Calculated properties

Compound	Functional	Remark	Perpendicular height of the Al atom above the sheet's outermost atomic plane for q = +1 [Å]	Al Bader charge, charge state +1 [e]	Total spin moment, charge state 0 [μ_B]	d_min(Al–Se) in charge state 0 [Å]	Perpendicular height of the Al atom above the sheet's outermost atomic plane for q = 0 [Å]	Al Bader charge, charge state 0 [e]
an adatom of Al on free-standing monolayer SnSe (puckered)	HSE06	such sites, shapes and spins missed their lab check	1.56	0.79	1	2.51	1.66	0.64